Simulation summary

r2SCAN predicts that AgNpO₄ (space group P2₁/c) has a cell volume per atom of 13.8 Å³ per atom.

r2SCAN gives the (01-18) surface of In2SeS (space group R3m) (remark: may be polar) a surface energy γ of 0.43 J m⁻².